DFT results

Task: estimate the rev-vdW-DF2 result for subsurface interstitial H under the Ru/Si-terminated CsCl-type RuSi(110) surface (the most weakly bound atom of an adsorbed layer of 9.6 H atoms/nm² (7 per cell), with the others left on the surface, most stable site 2.15 to 4.3 Å deep) (remark: this method missed its lab check on pure metals).
Answer: energy difference ΔE with respect to H at the surface adsorption site 1.67 eV